crystal	case	method	remark	result
amorphous mixed oxide of indium, gallium and zinc in the atomic proportions 1:3:2	Ga atom (bonded to 4 O; 3.06 Å from the defect) at interstitial H (charge -1; as H on metal; nearest metals Ga at 1.5 Å, Zn at 2.6 Å, Ga at 3.0 Å, Ga at 3.0 Å and Ga at 3.1 Å)	DFT (r2SCAN)	such values missed their lab check; a learned potential made the glass; usually not the lowest form at this charge	⁷¹Ga quadrupole coupling C_Q (eQV_zz/h) 18.3 MHz; asymmetry parameter of the nuclear quadrupole interaction 0.73
amorphous In-Ga-O with In:Ga = 1:2	Ga atom (bonded to 4 O; to 5 O without the defect; 2.64 Å from the defect) at interstitial H (charge +1; as a hydroxyl; nearest metals Ga at 2.5 Å, Ga at 2.6 Å, In at 2.7 Å, Ga at 2.7 Å and In at 2.9 Å)	LAK on r2SCAN geometries	such values missed their lab check; a learned potential made the glass; includes a lasting rearrangement of the glass; the sign means little, as η is near 1	⁷¹Ga quadrupole coupling C_Q (eQV_zz/h) 13.7 MHz
Ga2O3 in the amorphous state	Ga atom (bonded to 5 O; 3.05 Å from the defect) at an O vacancy holding one H (charge +1; as H on metal; the missing O was bonded to 3 Ga; nearest metals Ga at 1.8 Å, Ga at 2.0 Å, Ga at 2.3 Å, Ga at 3.1 Å and Ga at 3.2 Å)	DFT (r2SCAN)	such values missed their lab check; a learned potential made the glass	⁷¹Ga quadrupole coupling C_Q (eQV_zz/h) -13.0 MHz; asymmetry parameter of the nuclear quadrupole interaction 0.78
amorphous In-Ga-Zn oxide (In:Ga:Zn = 3:1:2)	Ga atom (bonded to 5 O; to 4 O without the defect; 3.56 Å from the defect) at interstitial H (charge -1; as H on metal; nearest metals Zn at 1.8 Å, In at 1.9 Å, Zn at 2.5 Å, In at 2.7 Å and Ga at 3.3 Å)	HSE06 on r2SCAN geometries	such values missed their lab check; a learned potential made the glass; usually not the lowest form at this charge; includes a lasting rearrangement of the glass	⁷¹Ga quadrupole coupling C_Q (eQV_zz/h) 15.4 MHz
amorphous Ga-Zn-O with Ga:Zn = 1:2	Ga atom (neighbours O at 1.80, 1.85, 1.85 and 1.87 Å; nearest metal Ga at 2.93 Å; 3.14 Å from the defect) at interstitial H (charge +1; as a hydroxyl; nearest metals Zn at 2.3 Å, Ga at 2.4 Å, Ga at 2.8 Å, Zn at 3.0 Å and Zn at 3.1 Å)	LAK on r2SCAN geometries	such values missed their lab check; a learned potential made the glass; includes a lasting rearrangement of the glass; the sign means little, as η is near 1	⁷¹Ga quadrupole coupling C_Q (eQV_zz/h) 9.2 MHz; asymmetry parameter of the nuclear quadrupole interaction 0.92
amorphous mixed oxide of indium, gallium and zinc in the atomic proportions 3:2:1	Ga atom (neighbours O at 1.85, 1.85 and 1.89 Å; H at 1.60 Å; nearest metal Ga at 3.03 Å; 1.6 Å from the defect) at an O vacancy holding one H (charge +1; as H on metal; the missing O was bonded to 2 In, 1 Ga and 1 Zn; nearest metals Ga at 1.9 Å, Zn at 2.5 Å, In at 2.7 Å, In at 3.1 Å and In at 3.6 Å)	DFT (r2SCAN)	such values missed their lab check; a learned potential made the glass	⁷¹Ga quadrupole coupling C_Q (eQV_zz/h) 22.3 MHz; asymmetry parameter of the nuclear quadrupole interaction 0.23
amorphous InGaZnO4 generated with a cooling rate of 270 K/ps	Ga atom (bonded to 5 O; 3.42 Å from the defect) at interstitial H (charge -1; as a hydroxyl; nearest metals Ga at 2.3 Å, Ga at 2.6 Å, In at 2.9 Å, Ga at 2.9 Å and Zn at 3.0 Å)	LAK on r2SCAN geometries	such values missed their lab check; a learned potential made the glass; metals trap two of the electrons, and in HSE06 such forms are almost never as stable as charge +1; includes a lasting rearrangement of the glass	⁷¹Ga quadrupole coupling C_Q (eQV_zz/h) 15.5 MHz
amorphous Ga-Zn oxide (Ga:Zn = 5:1)	Ga atom (bonded to 4 O; to 5 O without the defect; 2.30 Å from the defect) at interstitial H (charge +1; as a hydroxyl; nearest metals Ga at 2.3 Å, Ga at 2.4 Å, Ga at 2.5 Å, Ga at 2.5 Å and Ga at 3.1 Å)	LAK on r2SCAN geometries	such values missed their lab check; a learned potential made the glass	⁷¹Ga quadrupole coupling C_Q (eQV_zz/h) -20.3 MHz